crystal, system, method, remark, result
amorphous InGaZnO4 cooled from the melt at 270 K/ps, "In atom (bonded to 5 O; to 6 O without the defect; 2.54 Å from the defect) at an O vacancy with one H 4.0 Å away (charge -1; as H on metal; the missing O was bonded to 2 In and 1 Ga; the metals nearest to the vacant site are Zn at 1.7 Å, In at 2.0 Å, In at 2.5 Å, Zn at 3.0 Å and Ga at 3.5 Å)", r2SCAN meta-GGA, "not checked against measurements; a learned potential made the glass; it may ionize in a larger cell; metals trap two of the electrons, and in HSE06 such forms are almost never as stable as charge +1; without the cell's charged background, about 0.2 eV higher per unit of positive charge; with the core hole its sign may differ", "In 1s BE shift (initial state only) vs. mean In BE of the defect-free film -0.36 eV; initial-state contribution to the In 1s binding energy shift, referenced to the same atom with no defect present -0.43 eV"
RP Sr4Zr3O10, "(001) film at +2% biaxial strain, space group P21/c, the ideal Ruddlesden-Popper cell's axes a ≤ b", DFT-LDA, the same calculation in PBEsol on the r2SCAN+rVV10 structure missed its lab check; the Ruddlesden-Popper cell can't hold tilts that may lower it, optical dielectric constant along the a axis 4.45; optical dielectric constant along the b axis 4.45; high-frequency dielectric constant along c 4.40